ErCl3 (C2/m) by r²SCAN => shear modulus 8 GPa, Young's modulus 21 GPa
OsAsS (Pbca) by Boltzmann equation in r2SCAN+rVV10 => share of the lattice thermal conductivity that is tunnelling between modes at 300 K by the Boltzmann equation in r2SCAN 0.34 %, ratio of the best direction's lattice thermal conductivity to the worst's at 300 K by the Boltzmann equation in r2SCAN 1.15, lattice thermal conductivity in its worst direction at 300 K by the Boltzmann equation in r2SCAN 27.82 W/(m K), mean width of the phonons, as a share of their frequency, at 300 K by the Boltzmann equation in r2SCAN 0.26 %, mean lattice thermal conductivity in r2SCAN with dispersion forces at 300 K 29.8 W/(m K)
ScMoC2 (P63/mmc) by r²SCAN => volume 11 Å³ per atom
Zn3Ti4Mo3O20 (P2/c) by r2SCANh => electronic permittivity 5.49, lowest optical vibration at Γ 29 cm⁻¹, highest vibration at Γ, with the longitudinal shift 915 cm⁻¹